Computed values

Task: estimate the DFT (r2SCAN) result for tetragonal La$_{5}$PdZn$_{4}$ (space group P4/mmm, #123).
Answer: formation energy -0.42 eV/atom

Q: What does r2SCAN+U give for InTiF5 (space group Immm)?
A: The formation energy is -3.10 eV/atom.

Task: estimate the r2SCAN+rVV10 result for C3H6ClN3 (space group P21/c).
Answer: formation energy -0.16 eV/atom

Q: What does DFT (r2SCAN) give for cubic NaBaTiNbO$_{6}$ (space group F$\bar{4}$3m, #216)?
A: The formation energy is -3.05 eV/atom.

Task: estimate the r2SCAN+rVV10 result for monoclinic ScPSe$_{4}$ (space group C2/m, #12).
Answer: formation energy -0.86 eV/atom

Task: estimate the DFT (r2SCAN) result for monoclinic TaV$_{5}$Ga$_{6}$ (space group P2/m, #10).
Answer: formation energy -0.26 eV/atom

Q: What does r2SCAN+rVV10 give for C12H7LaN2O7 (space group Cc)?
A: The formation energy is -0.75 eV/atom.

Q: What does DFT (r2SCAN) give for orthorhombic La$_{6}$MgAg$_{5}$ (space group Immm, #71)?
A: The formation energy is -0.23 eV/atom.

Q: What does r2SCAN+rVV10 give for rhombohedral Tl$_{4}$Y$_{3}$NpSe$_{8}$ (space group R$\bar{3}$m, #166)?
A: The formation energy is -1.54 eV/atom.

Task: estimate the DFT (r2SCAN) result for tetragonal Sr$_{2}$Au$_{4}$Ga$_{3}$Si (space group P$\bar{4}$m2, #115).
Answer: formation energy -0.59 eV/atom

Task: estimate the DFT (r2SCAN) result for Ti8GaGe2 (space group C2/m).
Answer: formation energy -0.42 eV/atom

Task: estimate the DFT (r2SCAN) result for YMgPdZn (space group F-43m).
Answer: formation energy -0.55 eV/atom

Q: What does r2SCAN+rVV10 give for triclinic C$_{16}$H$_{12}$FIO$_{3}$S (space group P$\bar{1}$, #2)?
A: The formation energy is -0.19 eV/atom.

Task: estimate the r2SCAN+U result for trigonal TlGaUCl$_{6}$ (space group P$\bar{3}$1c, #163).
Answer: formation energy -1.60 eV/atom

Task: estimate the DFT (r2SCAN) result for NaSc(SeO3)2 (space group Pnma).
Answer: formation energy -1.86 eV/atom

Task: estimate the r2SCAN+rVV10 result for monoclinic K$_{2}$CrNp$_{2}$S$_{6}$ (space group C2/m, #12).
Answer: formation energy -1.64 eV/atom

Q: What does DFT (r2SCAN) give for hexagonal Sc$_{3}$Pd$_{2}$PtGa$_{3}$ (space group P$\bar{6}$2m, #189)?
A: The formation energy is -0.96 eV/atom.

Q: What does r2SCAN+rVV10 give for monoclinic Na$_{3}$Np$_{2}$PuSe$_{6}$ (space group C2/m, #12)?
A: The formation energy is -1.75 eV/atom.

Task: estimate the r2SCAN+rVV10 result for monoclinic Y$_{4}$BiPSe$_{2}$ (space group P2/m, #10).
Answer: formation energy -1.78 eV/atom

Task: estimate the DFT (r2SCAN) result for monoclinic Ca$_{3}$Au$_{4}$Ge$_{2}$ (space group C2/m, #12).
Answer: formation energy -0.74 eV/atom

Q: What does DFT (r2SCAN) give for tetragonal Cs$_{3}$Cd$_{2}$F$_{7}$ (space group I4/mmm, #139)?
A: The formation energy is -2.76 eV/atom.

Task: estimate the r2SCAN+rVV10 result for tetragonal Ba$_{2}$InBi$_{2}$ (space group P4/mbm, #127).
Answer: formation energy -0.85 eV/atom

Q: What does DFT (r2SCAN) give for ThPu2N4 (space group Cmcm)?
A: The formation energy is -1.55 eV/atom.

Q: What does DFT (r2SCAN) give for tetragonal RhPd$_{2}$Cu$_{9}$ (space group P4/mmm, #123)?
A: The formation energy is -0.05 eV/atom.

Q: What does DFT (r2SCAN) give for orthorhombic SrYPd$_{2}$Al$_{4}$ (space group Amm2, #38)?
A: The formation energy is -0.71 eV/atom.

Task: estimate the DFT (r2SCAN) result for monoclinic Sc$_{4}$Nb$_{2}$Ga$_{3}$C$_{3}$ (space group C2/c, #15).
Answer: formation energy -0.71 eV/atom

Q: What does DFT (r2SCAN) give for cubic ThOs$_{4}$P$_{12}$ (space group Im$\bar{3}$, #204)?
A: The formation energy is -0.73 eV/atom.

Task: estimate the DFT (r2SCAN) result for tetragonal CaCoNiAs$_{2}$ (space group I$\bar{4}$m2, #119).
Answer: formation energy -0.66 eV/atom

Task: estimate the DFT (r2SCAN) result for orthorhombic TbIrGe$_{2}$ (space group Immm, #71).
Answer: formation energy -0.89 eV/atom

Q: What does r2SCAN+rVV10 give for tetragonal Y$_{5}$HgSe$_{4}$ (space group I4/m, #87)?
A: The formation energy is -1.79 eV/atom.

Task: estimate the r2SCAN+rVV10 result for rhombohedral RbAuCl$_{2}$ (space group R$\bar{3}$m, #166).
Answer: formation energy -1.22 eV/atom

Task: estimate the r2SCAN+rVV10 result for cubic Fr$_{2}$TbAgBr$_{6}$ (space group Fm$\bar{3}$m, #225).
Answer: formation energy -1.81 eV/atom